DFT results

formula  space group  case  theory  remark  result
V_O filled by one H in low-density amorphous InGaZnO4 (mass density 5.53 g/cm³)  -  q = 0, d(H–Ga) = 1.66 Å, d(H–In) = 2.17, 2.34 Å, nearest H···O = 2.54 Å  r2SCAN  a learned potential made the glass  net charge on H by Bader partitioning -0.49 e
O vacancy holding one H in amorphous Ga-Zn oxide (Ga:Zn = 2:1)  -  one H–Zn bond (1.71 Å) and one H–Ga bond (1.84 Å), first O neighbour of H at 2.46 Å, defect in the 0 charge state  r2SCAN  a learned potential made the glass  net charge on H by Bader partitioning -0.46 e
excess hydrogen atom in a-Mo2C  -  1.78, 1.87 and 1.89 Å from nearby molybdenum atoms, at the highest TS of one cell's lowest-barrier percolating path  r2SCAN  a learned potential made the glass  atoms-in-molecules (AIM) net charge on the H atom -0.43 e; estimated partial volume per H atom 2.6 Å^3; maximum host-atom displacement d_max (found for carbon) 0.14 Å
O vacancy holding one H in amorphous Ga-Zn oxide (Ga:Zn = 1:5)  -  one H–Ga bond (1.58 Å) and one H–Zn bond (1.76 Å), first O neighbour of H at 2.44 Å, defect in the 0 charge state  r2SCAN  a learned potential made the glass  net charge on H by Bader partitioning -0.45 e
O vacancy holding one H in amorphous In-Zn oxide (In:Zn = 1:1)  -  one H–Zn bond (1.68 Å) and one H–In bond (2.04 Å), first O neighbour of H at 2.72 Å, defect in the 0 charge state  r2SCAN  a learned potential made the glass  net charge on H by Bader partitioning -0.46 e
O vacancy holding one H in amorphous In-Zn oxide (In:Zn = 1:3)  -  charge state 0, H bonded to two Zn atoms (1.66 and 1.67 Å), closest O 2.72 Å away from H  r2SCAN  a learned potential made the glass  net charge on H by Bader partitioning -0.43 e
O vacancy holding one H in amorphous Ga-Zn oxide (Ga:Zn = 1:2)  -  one H–Ga bond (1.70 Å) and one H–Zn bond (1.74 Å), first O neighbour of H at 2.56 Å, defect in the 0 charge state  r2SCAN  a learned potential made the glass  net charge on H by Bader partitioning -0.45 e
TaC  Fm-3m, no. 225  V_C–H complex, H adjacent to 6 Ta  r2SCAN  -  QTAIM atomic charge q(H) -0.71 e; H Bader volume 6.2 Å^3
Nb2N  P-31m  H trapped at a vacancy of N, the lowest of the inequivalent N sites, H next to 6 Nb  r2SCAN  -  QTAIM atomic charge q(H) -0.68 e; H Bader volume 4.8 Å^3
interstitial H in amorphous In-Ga-Zn oxide (In:Ga:Zn = 2:3:1)  -  charge 0, with H bonded to Zn at 1.85 Å, Zn at 1.86 Å, and 2.57 Å from the nearest O  r2SCAN  a learned potential made the glass  net charge on H by Bader partitioning -0.22 e
Nb  Im-3m, no. 229  H hopping between interstitial positions, at the top of the highest barrier on the 3D diffusion pathway, 5 Nb neighboring H  r2SCAN  -  QTAIM atomic charge q(H) -0.66 e; H Bader volume 4.5 Å^3
AlN  P63mc, no. 186  decohesion at a (10-10) layer of interstitial hydrogen atoms, wurtzite structure, 6.47 H per nm² or 1 per primitive cell of the plane, neutral cell, cut between atomic planes 1.79 Å apart, with Al and N outermost on both sides, with H in the crystal before cleaving  r2SCAN  -  QTAIM atomic charge q(H) -0.26 e; minimum H-Al distance 1.947 Å; atomic magnetic moment of hydrogen 0.30 Bohr magnetons; length increase ΔL perpendicular to the sheet 0.06 Å
single hydrogen atom at an oxygen vacancy site in amorphous In-Ga-Zn oxide, cation ratio In:Ga:Zn = 1:3:2  -  Ga–H configuration (1.62 Å), 2.58 Å between H and the closest O, charge state q = 0  r2SCAN  a learned potential made the glass  net charge on H by Bader partitioning -0.46 e
MoN  Pnma, no. 62  H hopping between interstitial positions, at the top of the highest barrier on the 3D diffusion pathway, 1 N neighboring H  r2SCAN  -  QTAIM atomic charge q(H) -0.03 e; H Bader volume 2.3 Å^3
H at an interstitial site in amorphous In-Ga-Zn oxide (In:Ga:Zn = 1:2:1 at. ratio)  -  Zn–H configuration (1.78 Å), 2.42 Å between H and the closest O, charge state q = 0  r2SCAN  a learned potential made the glass  net charge on H by Bader partitioning -0.07 e
an O vacancy holding one H in amorphous In-Ga-Zn oxide (In:Ga:Zn = 2:1:3)  -  charge 0, with H bonded to In at 1.90 Å, In at 2.06 Å, and 2.60 Å from the nearest O  r2SCAN  a learned potential made the glass  net charge on H by Bader partitioning -0.47 e
amorphous gallium zinc oxide (Ga:Zn = 1:1 in atomic ratio) with interstitial hydrogen  -  charge state 0, H bonded to two Zn atoms (1.76 and 1.89 Å), closest O 2.27 Å away from H  r2SCAN  a learned potential made the glass  net charge on H by Bader partitioning -0.18 e
Cu  Fm-3m, no. 225  decohesion at a (111) layer of interstitial hydrogen atoms, hydrogen sheet concentration 6.03/nm², equivalent to 1 in every 3 primitive planar cells, neutral supercell, to be split at an interlayer distance of 2.06 Å, H in the still intact crystal  r2SCAN  -  QTAIM atomic charge q(H) -0.27 e; minimum H-Cu distance 1.829 Å; length increase ΔL perpendicular to the sheet 0.10 Å
O vacancy holding one H in amorphous In-Ga oxide (In:Ga = 3:1)  -  one H–Ga bond (1.66 Å) and one H–In bond (1.96 Å), first O neighbour of H at 2.71 Å, defect in the 0 charge state  r2SCAN  a learned potential made the glass  net charge on H by Bader partitioning -0.49 e
Ag  Fm-3m, no. 225  H interstitial defect, alternative low-energy site, H coordinated by 4 Ag, 1.78 Å from the nearest ideal Ag position  r2SCAN  -  QTAIM atomic charge q(H) -0.17 e; H Bader volume 3.4 Å^3
single hydrogen atom at an oxygen vacancy site in amorphous In-Ga-Zn oxide, cation ratio In:Ga:Zn = 1:1:2  -  charge state 0, H bonded to two Zn atoms (1.69 and 1.75 Å), closest O 2.57 Å away from H  r2SCAN  a learned potential made the glass  net charge on H by Bader partitioning -0.41 e
Si  Fd-3m  cleavage through a sheet of interstitial H in the (111) plane, 3.9 H per nm² or 1 per 2 primitive cells of the plane, neutral cell, cut between atomic planes 2.36 Å apart, with H on the relaxed surface after cleaving  r2SCAN  -  QTAIM atomic charge q(H) -0.63 e; minimum H-Si distance 1.492 Å; signed perpendicular distance Δz of H above the outermost atom of the host 1.49 Å; atomic magnetic moment of hydrogen 0.00 Bohr magnetons
V2AlC  P63/mmc, no. 194  H hopping between interstitial positions, highest saddle point for diffusion in the (001) plane, H coordinated by 1 Al and 2 V  r2SCAN  -  QTAIM atomic charge q(H) -0.87 e; H Bader volume 5.8 Å^3
HfC  Fm-3m, no. 225  H hopping between interstitial positions, at the highest-energy saddle point for 3D diffusion, H coordinated by 4 C and 4 Hf  r2SCAN  -  QTAIM atomic charge q(H) -0.24 e; H Bader volume 3.2 Å^3